Within r2SCAN on PBEsol geometries, randomly distributed O interstitials in tetragonal molybdenum silicide (MoSi2) in No. 139 (defect-to-lattice-site ratio 5.8:100) is found to have an approximate relative contribution of molybdenum to the PDOS at E_F of 80 %, an approximate relative contribution of silicon to the PDOS at E_F of 18 % and an approximate relative contribution of oxygen to the PDOS at E_F of 2 %. Vacancies created by randomly removing W atoms in hexagonal tungsten carbide (WC) in No. 187 (defect-to-lattice-site ratio 11.8:100, corresponding to 24% of the tungsten positions) was studied in r2SCAN on PBEsol geometries (remark: some light atoms bonded to each other; not fully relaxed), where its approximate relative contribution of tungsten to the PDOS at E_F equals 77 % and its approximate relative contribution of carbon to the PDOS at E_F equals 23 %. Within r2SCAN on PBEsol geometries, randomly placed P atoms on W sites in W in Im-3m (12.0 per 100 lattice sites) is found to have an approximate relative contribution of tungsten to the PDOS at E_F of 97 % and an approximate relative contribution of phosphorus to the PDOS at E_F of 3 %. Within r2SCAN on PBEsol geometries, Si randomly substituted for Ti in hexagonal Ti in No. 194 (defect-to-lattice-site ratio 3.1:100) is found to have an approximate relative contribution of titanium to the PDOS at E_F of 100 % and an approximate relative contribution of silicon to the PDOS at E_F of 0.0 %. Within r2SCAN on PBEsol geometries, Si randomly substituted for Ru in hexagonal Ru in No. 194 (defect-to-lattice-site ratio 12.0:100) is found to have an approximate relative contribution of ruthenium to the PDOS at E_F of 100 % and an approximate relative contribution of silicon to the PDOS at E_F of 0.0 %. Si randomly substituted for Sc in orthorhombic scandium silicide (ScSi) in No. 63 (defect-to-lattice-site ratio 6.2:100, corresponding to 12% of the scandium positions) was studied in r2SCAN on PBEsol geometries (remark: many defects may have changed form on relaxing), where its approximate relative contribution of scandium to the PDOS at E_F equals 82 % and its approximate relative contribution of silicon to the PDOS at E_F equals 18 %. Within r2SCAN on PBEsol geometries, Al3Ta in the amorphous state (from a melt-quench simulation) (remark: a learned potential made the glass) is found to have an approximate fraction of the projected DOS at the Fermi energy on Al atoms of 19 % and an approximate fraction of the projected DOS at the Fermi energy on Ta atoms of 80 %. Within r2SCAN on PBEsol geometries, randomly placed B atoms on N sites in HfN in Fm-3m (12.0 per 100 lattice sites, or 24% of the N sites) is found to have an approximate relative contribution of hafnium to the PDOS at E_F of 78 %, an approximate relative contribution of nitrogen to the PDOS at E_F of 15 % and an approximate relative contribution of boron to the PDOS at E_F of 7 %.